W4S3Se5 in Cm, +1.5% uniaxial strain along [010] / PBE+D3(BJ) / maximum first-shell bond length around selenium: 2.541 Å / average transverse strain: -0.262 %
ordered Sn0.125Ge0.875Se in #8, ε_biax = +0.8% in the (001) plane / r2SCAN+rVV10 / maximum first-shell bond length around selenium: 2.765 Å / strain perpendicular to the (001) plane: -0.359 %
KAg3Se2 in C2/m, +2.4% biaxial strain in the (010) plane / PBEsol / maximum first-shell bond length around selenium: 2.734 Å / strain perpendicular to the (010) plane: -1.591 %
MoSe4Te4W3 in #6, -2.4% strain applied along the [100] axis / rev-vdW-DF2 / maximum first-shell bond length around selenium: 2.563 Å / average transverse strain: 0.493 %
CuSe2 in #58, ε_biax = -1.6% in the (001) plane / PBEsol / maximum first-shell bond length around selenium: 2.525 Å / strain perpendicular to the (001) plane: 1.902 %
BiP3Se2Te4 in #44, at a pressure of 4 GPa / r²SCAN / maximum first-shell bond length around selenium: 3.126 Å / ΔV/V_0: -7.789 %
Hf3ZrSe8 in Amm2, -1% biaxial strain in the (001) plane / PBEsol / maximum first-shell bond length around selenium: 3.357 Å / strain perpendicular to the (001) plane: 0.640 %
SnGe7SSe7 in Pm, +1.5% uniaxial strain along [001] / rVV10 / maximum first-shell bond length around selenium: 2.848 Å
Mo4S2Se3Te3 in #6, +0.75% strain applied along the [100] axis / PBE+D3(BJ) / maximum first-shell bond length around selenium: 2.643 Å / average transverse strain: -0.229 %
ordered SnS1.5Se0.5 in #11, ε_biax = -0.75% in the (001) plane / PBE+D3(BJ) / maximum first-shell bond length around selenium: 2.697 Å / strain perpendicular to the (001) plane: 0.702 %
Se8W3Zr in #25 / PBE+D3(BJ) / maximum first-shell bond length around selenium: 2.679 Å
TiZr2TaSe8 in C2/m, +0.75% biaxial strain in the (100) plane / PBE+D3(BJ) / maximum first-shell bond length around selenium: 2.667 Å / strain perpendicular to the (100) plane: -0.332 %
LuScSe8Ta2 in #8, ε_biax = +3% in the (010) plane / PBE / maximum first-shell bond length around selenium: 2.950 Å / strain perpendicular to the (010) plane: -1.806 %
Cd2O8SSe in #38 / PBE / maximum first-shell bond length around selenium: 1.696 Å
ordered Sn0.2Ge0.8Se in #8, ε_biax = -3% in the (001) plane / PBEsol / maximum first-shell bond length around selenium: 3.049 Å / strain perpendicular to the (001) plane: 3.845 %
Ga2Se4Zn in #40, ε_biax = -0.5% in the (001) plane / PBEsol / maximum first-shell bond length around selenium: 2.489 Å / strain perpendicular to the (001) plane: 0.485 %
PtPdSe4 in P21/c, at 0.5 GPa / rev-vdW-DF2 / maximum first-shell bond length around selenium: 2.479 Å / ΔV/V_0: -1.692 %
Pb4SSe2Te in C2/m, -1% uniaxial strain along [010] / PBEsol / maximum first-shell bond length around selenium: 3.075 Å / average transverse strain: 0.328 %
Cu3VSe2S2 in Cmm2 / r²SCAN / maximum first-shell bond length around selenium: 2.418 Å
Mo2Se7TeW2 in #8, ε_biax = +0.75% in the (100) plane / r2SCAN+rVV10 / maximum first-shell bond length around selenium: 2.547 Å / strain perpendicular to the (100) plane: -0.333 %
Mg2CdZnSe4 in Pm, -2% uniaxial strain along [100] / PBE / maximum first-shell bond length around selenium: 2.663 Å / average transverse strain: 0.606 %
S2Se2SnZr in #10, ε_biax = +1.5% in the (100) plane / PBE+D3(BJ) / maximum first-shell bond length around selenium: 2.754 Å / strain perpendicular to the (100) plane: -1.431 %